Calculations on a Sc substitutional on Hf (Sc$_{\mathrm{Hf}}$) in a sheet of HfTaTe$_{4}$ (with 25% scandium) with PBE yield a height between the outermost atoms of 3.637 Å, a mean distance from the doped site to its 6 nearest neighbours of 2.881 Å and a change in area per atom of 0.302 %.
Calculations on a Sb substitutional on Se (Sb$_{\mathrm{Se}}$) (3-fold site) in a sheet of bismuth selenide (with 4.76% antimony) with PBEsol yield a height between the outermost atoms of 7.374 Å, a mean distance from the doped site to its 3 nearest neighbours of 3.001 Å and a change in area per atom of 0.130 %.
With PBE, we obtain for a neutral P vacancy (V$_{\mathrm{P}}$) (site 2 of 3) in a sheet of silicon phosphide (supercell size: 36 atoms) a height between the outermost atoms of 4.814 Å, a mean outward shift of the defect site's first shell of neighbours of -0.174 Å and a largest shift of a host atom of 0.584 Å.
Calculations on a neutral Se antisite on the W site (Se$_{\mathrm{W}}$) (next to 4 S and 2 Se) in a sheet of W$_{2}$MoS$_{4}$Se$_{2}$ (supercell size: 27 atoms) with PBEsol yield a height between the outermost atoms of 3.400 Å, a mean outward shift of the defect site's first shell of neighbours of 0.101 Å and a largest shift of a host atom of 0.196 Å.
With rev-vdW-DF2, we obtain for an ultrathin sheet of Ge$_{2}$SeTe (P2$_{1}$/m, no. 11) (layer count 2) (remark: doubtful: the cells may differ in a second way, such as a distortion that only some of them made, so their differences needn't come from the stated change) a height between the outermost atoms of 20.54 Å and a mean spacing of the layers of 11.81 Å.
With PBEsol, we obtain for a neutral Al vacancy (next to 1 Al and 3 S) in a sheet of Al2SeS (36-atom cell) a height between the outermost atoms of 5.028 Å, a mean outward shift of the defect site's first shell of neighbours of -0.649 Å and a largest shift of a host atom of 1.432 Å.
With PBE, we obtain for a neutral Mn vacancy (V$_{\mathrm{Mn}}$) in a sheet of Mn$_{2}$PAsS$_{6}$ (supercell size: 30 atoms) a height between the outermost atoms of 3.140 Å, a mean outward shift of the defect site's first shell of neighbours of 0.247 Å and a largest shift of a host atom of 0.345 Å.
With PBE, we obtain for a neutral Se vacancy (V$_{\mathrm{Se}}$) in a sheet of tin diselenide (supercell size: 36 atoms) a height between the outermost atoms of 3.363 Å, a mean outward shift of the defect site's first shell of neighbours of 0.329 Å and a largest shift of a host atom of 0.329 Å.
Calculations on Se substituting for I in a sheet of Sb2S2BrI (16.7% Se) with PBEsol yield a height between the outermost atoms of 6.896 Å, a mean distance from the doped site to its 2 nearest neighbours of 2.690 Å and a change in area per atom of -0.114 %.
Calculations on Sb substituting for S (site 1 of 2) in a sheet of Ge2SSe (12.5% Sb) with PBE yield a height between the outermost atoms of 3.165 Å, a mean distance from the doped site to its 3 nearest neighbours of 2.844 Å and a change in area per atom of -0.767 %.
With PBEsol, we obtain for a neutral Te antisite on the Se site (Te$_{\mathrm{Se}}$) (6-fold site) in a sheet of Sb$_{4}$SSe$_{2}$Te$_{3}$ (supercell size: 20 atoms) a height between the outermost atoms of 7.312 Å, a mean outward shift of the defect site's first shell of neighbours of 0.092 Å and a largest shift of a host atom of 0.198 Å.
With PBE+D3(BJ), we obtain for an ultrathin sheet of H$_{3}$OF (Pnma, no. 62) (layer count 2) a height between the outermost atoms of 5.233 Å and a mean spacing of the layers of 3.232 Å.